compound  case  functional  remark  XPS chemical shift of Ru 3d5/2 from the substrate component [eV]  initial-state component of the Ru 3d5/2 binding energy shift with respect to the substrate line [eV]  final-state component of the Ru 3d5/2 CLS (referenced to the substrate line) [eV]
bare RuAl(110)  surface Ru atom (bonded to 6 Al and 4 Ru, and to N of the adsorbate; 0.1 Å above the adsorbate-free surface's top heavy atom; one of 2 alike) beside intact adsorbed N2H4, coverage 1.00 per nm²  r²SCAN ΔSCF on r²SCAN+rVV10 geometries  its lab check passed, but had no case like this  0.21  0.30  -0.09